Q: What does r2SCAN meta-GGA give for Ru substituting for Cu at the (112)[1-10] symmetric tilt grain boundary in θ-CuAl2 (most stable site, one solute atom per 0.83 nm²)?
A: The smallest Ru-Al spacing around the Ru solute is 2.46 Å, the smallest Ru-Cu spacing around the Ru solute is 2.60 Å and the volume of the Voronoi polyhedron around the Ru solute is 12.4 Å3.